LAK on r²SCAN geometries gives an O atom (bonded to 1 Ga and 3 Zn at 1.92 to 2.00 Å) in InGaZnO4 in a low-density amorphous state at 5.53 g/cm³ (defect-free, quenched sample 8) (remark: such values missed their lab check; a learned potential made the glass) a NQCC C_Q for ¹⁷O of -1.37 MHz.